DFT results

According to DFT-PBEsol, randomly placed Al vacancies in AlZr (#63) (12% of Al sites, equivalent to 6.2 per 100 total lattice sites) has a minimum Al–Al nearest-neighbor distance of 2.53 Å, a closest Al···Zr contact of 2.71 Å and a minimum Zr–Zr nearest-neighbor distance of 2.89 Å. At the DFT-PBEsol level, randomly placed Al atoms on W sites in W (#229) (c = 12.0/100 per lattice site) shows a minimum Al–Al nearest-neighbor distance of 2.71 Å, a closest Al···W contact of 2.69 Å and a minimum W–W nearest-neighbor distance of 2.62 Å. At the DFT-PBEsol level, antisite disorder in AlPd (#198) (degree of long-range order η = 0.00, 1 for perfect order, 0 for a random alloy) (remark: the lattice partly rebuilt itself on relaxing; a cell changed shape, which a film might not allow) shows a minimum Al–Al nearest-neighbor distance of 2.56 Å, a closest Al···Pd contact of 2.34 Å and a minimum Pd–Pd nearest-neighbor distance of 2.60 Å. According to DFT-PBEsol, randomly placed Al vacancies in Re2Al (I4/mmm) (6.2 per 100 lattice sites, or 19% of the Al sites) (remark: a cell changed shape, which a film might not allow) has a minimum Al–Al nearest-neighbor distance of 2.91 Å, a closest Al···Re contact of 2.57 Å and a minimum Re–Re nearest-neighbor distance of 2.52 Å. According to DFT-PBEsol, randomly placed Ru atoms on Al sites in RuAl (Pm-3m) (6.1 per 100 lattice sites, or 12% of the Al sites) has a minimum Al–Al nearest-neighbor distance of 2.87 Å, a closest Al···Ru contact of 2.49 Å and a minimum Ru–Ru nearest-neighbor distance of 2.49 Å. According to DFT-PBEsol, randomly placed Pt atoms on Al sites in AlPt (#198) (12% of Al sites, equivalent to 6.2 per 100 total lattice sites) has a minimum Al–Al nearest-neighbor distance of 2.85 Å, a closest Al···Pt contact of 2.46 Å and a minimum Pt–Pt nearest-neighbor distance of 2.63 Å. According to DFT-PBEsol, randomly placed Ni atoms on Al sites in NiAl (Pm-3m) (6.1 per 100 lattice sites, or 12% of the Al sites) has a minimum Al–Al nearest-neighbor distance of 2.79 Å, a closest Al···Ni contact of 2.35 Å and a minimum Ni–Ni nearest-neighbor distance of 2.40 Å. According to DFT-PBEsol, amorphous Mo80Al20 (melt-quenched) (remark: one sample is partly crystalline; not fully relaxed; a learned potential made the glass) has a d_min(Al–Al) of 2.41 Å, an Al–Mo distance of closest approach of 2.45 Å and a d_min(Mo–Mo) of 2.37 Å. At the DFT-PBEsol level, antisite disorder in OsAl (Pm-3m) (long-range order parameter 0.00, where 1 is ordered and 0 random) (remark: the lattice partly rebuilt itself on relaxing; a cell changed shape, which a film might not allow) shows a minimum Al–Al nearest-neighbor distance of 2.50 Å, a closest Al···Os contact of 2.34 Å and a minimum Os–Os nearest-neighbor distance of 2.44 Å. At the DFT-PBEsol level, randomly placed Ti atoms on Al sites in AlTi (#123) (12% of Al sites, equivalent to 5.9 per 100 total lattice sites) shows a minimum Al–Al nearest-neighbor distance of 2.78 Å, a closest Al···Ti contact of 2.76 Å and a minimum Ti–Ti nearest-neighbor distance of 2.72 Å. At the DFT-PBEsol level, antisite disorder in AlMo3 (#223) (degree of long-range order η = 0.00, 1 for perfect order, 0 for a random alloy) shows a minimum Al–Al nearest-neighbor distance of 2.47 Å, a closest Al···Mo contact of 2.48 Å and a minimum Mo–Mo nearest-neighbor distance of 2.29 Å. At the DFT-PBEsol level, LiAl (amorphous) (melt-quench model) (remark: a learned potential made the glass) shows a d_min(Al–Al) of 2.52 Å, an Al–Li distance of closest approach of 2.47 Å and a d_min(Li–Li) of 2.44 Å.